Relaxed structures from a DFT study of N on O's site next to Ta on Zr's site in ZrO2 (P21/c); on the O site with 3 Zr at a mean 2.09 Å

They can include metastable forms, forms that only their symmetry keeps from distorting, and reference structures, such as a clean host or a free molecule. Many lattices were held, and may come from another functional. Learned potentials proposed many of the starting structures, and made any amorphous part.

A supercell with the defect (1 N, 95 O, 1 Ta and 47 Zr atoms, charge +1, net moment 1 μB), relaxed in HSE06:
144
Lattice="-4.2917 -10.4497 -5.2508 4.2917 -10.4497 5.2508 -11.1685 5.2249 5.2802" pbc="T T T"
Ta -3.444 -10.176 -3.731
O -4.936 -9.125 -2.788
O -4.43 -11.724 -2.524
O -4.514 -6.573 -2.493
O -2.681 -9.552 -1.884
O -2.618 -14.776 -1.83
O -7.754 -9.538 -1.833
O -2.611 -4.326 -1.839
Zr -6.069 -10.672 -1.507
Zr -6.068 -5.438 -1.511
Zr -3.812 -13.279 -1.096
Zr -8.961 -8.055 -1.094
Zr -3.819 -8.033 -1.081
O -2.101 -17.39 -0.792
O -7.263 -12.154 -0.769
O -2.102 -12.158 -0.818
O -12.377 -6.971 -0.8
O -7.259 -6.931 -0.775
O -2.109 -6.933 -0.781
O -0.204 -19.636 -0.087
O -5.381 -14.402 -0.112
O -0.227 -14.406 -0.128
O -10.525 -9.186 -0.112
O -5.38 -9.174 -0.127
O -0.235 -9.166 -0.123
O -10.542 -3.955 -0.099
O -5.376 -3.951 -0.116
O -0.214 -3.928 -0.122
O -4.927 -11.72 0.125
O -10.069 -6.494 0.14
O -4.929 -6.491 0.141
O -3.045 -13.953 0.783
O -8.198 -8.746 0.801
O -3.04 -8.743 0.783
O -8.201 -3.517 0.804
O -3.041 -3.509 0.794
O -13.383 -3.631 0.864
Zr -1.365 -18.039 1.098
Zr -6.492 -12.846 1.116
Zr -1.333 -12.844 1.105
Zr -11.606 -7.653 1.101
Zr -6.496 -7.616 1.12
Zr -1.337 -7.607 1.108
Zr -11.627 -2.392 1.141
Zr -6.492 -2.39 1.114
Zr -1.34 -2.383 1.105
Zr 0.91 -15.455 1.525
Zr -4.252 -15.445 1.53
Zr -9.386 -10.237 1.543
Zr -4.243 -10.228 1.534
Zr 0.905 -10.227 1.527
Zr -9.397 -5.007 1.545
Zr -4.245 -4.998 1.54
Zr 0.909 -4.993 1.531
Zr -4.246 0.221 1.533
O -2.544 -16.562 1.841
O -2.533 -11.351 1.835
N -12.951 -6.092 1.799
O -2.539 -6.121 1.849
O -7.697 -11.368 1.873
O -7.699 -6.133 1.862
O -7.691 -0.902 1.858
O -2.53 -0.907 1.858
O -5.813 -14.333 2.518
O -0.652 -14.33 2.503
O -10.953 -9.122 2.521
O -5.814 -9.114 2.514
O -0.654 -9.1 2.508
O -10.987 -3.895 2.524
O -5.815 -3.883 2.519
O -0.653 -3.846 2.515
O -5.803 1.34 2.514
O -5.355 -17.015 2.757
O -10.511 -11.806 2.775
O -5.359 -11.793 2.768
O -0.202 -11.791 2.755
O -10.546 -6.569 2.763
O -5.364 -6.569 2.77
O -0.204 -6.553 2.752
O -10.515 -1.354 2.768
O -5.354 -1.342 2.763
O -8.638 -14.775 3.446
O -3.477 -14.765 3.418
O -8.631 -9.558 3.44
O -3.476 -9.546 3.418
O 1.678 -9.546 3.416
O -8.644 -4.328 3.436
O -3.478 -4.318 3.426
O -8.638 0.891 3.445
Zr -6.921 -15.896 3.74
Zr -1.771 -10.672 3.734
Zr -1.777 -5.446 3.739
Zr -6.919 -0.23 3.742
Zr -12.076 -10.668 3.75
Zr -6.93 -10.68 3.752
Zr -12.089 -5.433 3.766
Zr -6.927 -5.449 3.75
Zr -12.072 -0.215 3.756
Zr -9.841 -13.283 4.158
Zr -4.675 -13.286 4.166
Zr 0.481 -13.284 4.155
Zr -9.831 -8.059 4.174
Zr -4.678 -8.062 4.165
Zr 0.469 -8.057 4.152
Zr -9.828 -2.835 4.18
Zr -4.68 -2.837 4.168
Zr -9.805 2.388 4.172
O -8.14 -12.191 4.52
O -2.972 -12.156 4.479
O 2.208 -12.17 4.465
O -8.129 -6.939 4.489
O -2.97 -6.935 4.476
O -8.122 -1.716 4.485
O -6.24 -9.187 5.144
O -1.089 -9.18 5.135
O -6.246 -3.957 5.152
O -10.938 -11.729 5.406
O -5.802 -11.727 5.404
O -0.63 -11.72 5.384
O -10.944 -6.492 5.403
O -5.796 -6.498 5.404
O -0.634 -6.495 5.381
O -10.946 -1.252 5.403
O -5.791 -1.273 5.394
O -10.939 4.05 5.458
O 1.246 -8.74 6.039
O -9.061 -8.749 6.062
O -3.909 -8.738 6.059
O -9.067 -3.511 6.068
O -3.911 -3.514 6.058
O -9.062 1.74 6.085
Zr -7.357 -7.62 6.379
Zr -2.201 -7.614 6.365
Zr -7.358 -2.39 6.372
Zr -5.103 -10.227 6.793
Zr -5.106 -5.006 6.798
O -8.568 -11.389 7.127
O -8.554 -6.127 7.118
O -3.398 -6.117 7.098
O -8.548 -0.886 7.107
O -6.671 -9.118 7.774
O -6.68 -3.883 7.789
O -6.225 -6.574 8.046
Zr -7.795 -5.444 8.997
